Formula; Space group; System; Method; Result
tetragonal Sc2InAlN4; No. 123; -; LDA+SOC; theoretical smallest direct gap 0.745 eV
monoclinic ZrGeSi2O8; No. 5; C2 ordering, 50% unlike pairs; GGA-PBEsol; total energy minus that of the C2 configuration in which 100% of pairs are unlike -1.293 meV per atom